Computed values

r2SCAN meta-GGA predicts that F6 K1 Mn2 Rb1 (I-42m, #121) (remark: not the ground state; doubtful) has a m_h* (harmonic average over directions) of 1.168 mₑ.
DFT (PBEsol) predicts that Cd1 Mg1 O3 Zn1 (Cmc2_1, #36) has a m_h* (harmonic average over directions) of 0.665 mₑ and a formation energy referenced to the P21 phases of CdZn2O3 and CdMg2O3 of -5.488 meV atom⁻¹.